Simulation summary

LAK on r2SCAN geometries predicts that an O atom (bonded to 3 In and 1 Ga; 3.93 Å from the defect) at an O vacancy holding one H (charge +1; as H on metal; the missing O was bonded to 2 In and 1 Ga; nearest metals Ga at 1.9 Å, In at 2.0 Å, In at 2.1 Å, Ga at 3.4 Å and In at 3.6 Å) in non-crystalline In-Ga oxide of metal composition In:Ga = 2:1 (remark: such values missed their lab check; a learned potential made the glass) has a ¹⁷O QCC (C_Q) of 2.91 MHz.
HSE06 on r2SCAN geometries gives an O atom (bonded to 2 In and 1 Ga; 3.38 Å from the defect) at an O vacancy holding one H (charge -1; as H on metal; the missing O was bonded to 1 In, 1 Ga and 1 Zn; nearest metals In at 1.5 Å, Ga at 1.6 Å, Ga at 2.6 Å, Ga at 3.5 Å and Ga at 3.6 Å) in non-crystalline InGaZnO4 (remark: such values missed their lab check; a learned potential made the glass; the structure isn't a minimum in HSE06; metals trap two of the electrons, and in HSE06 such forms are almost never as stable as charge +1) a ¹⁷O QCC (C_Q) of 5.09 MHz.